1. aqueous [CuF(OH)(H2O)3], square pyramidal, doublet: B3LYP-D4/C-PCM with no outer waters d(Cu–F) 1.891 Å, Cu–O(hydroxo) bond length 1.888 Å, shortest Cu–OH2 bond length 2.096 Å, longest Cu–water bond distance 2.348 Å